{"compound": "an intermediate of the gas-phase protolysis Ti(CH3)2Cp2 + HI → Ti(CH3)Cp2I + CH4", "system": "singlet, whose only reacting bonds are the old Ti-C and the new H-C", "method": "ωB97X-D3(BJ)", "entropy difference ΔS vs. free reactants (298 K, 1 bar) [J/(mol K)]": -148.1, "internuclear distance R(Ti–H) of the additional bond between the two reactant fragments [Å]": 2.25, "MBO(Ti–H) for the additional bond between reactants 1 and 2": 0.12, "Hirshfeld charge of the first reactant fragment [e]": 0.58}